Calculated properties

K2MnI5 in I4mm by r2SCAN => formation energy per atom -1.26 eV/atom
Mg8La intermetallic, slab model of the (110) surface, about 14 Å thick ({100} on the underlying cubic axes), with In for the outermost Mg by PBEsol => avg. NN distance r_NN 3.112 Å, separation of the outermost nuclei along the surface normal 11.53 Å, distance from a substituted site to the nearest host atom in the film 3.128 Å